AgMnF4 (#14) | r²SCAN+U shifted to the HSE06 gap | photon energy hν at the 1 per micron onset of direct absorption 3.04 eV | calculated absorption threshold measured from the band-gap energy 0.13 eV | photon energy hν at the 10 per micron onset of direct absorption 3.25 eV | absorption coefficient at 589 nm from direct transitions 0.00 per μm | ideal solar conversion efficiency of a 0.5 micron thick PV cell without phonon-assisted absorption 3.9 %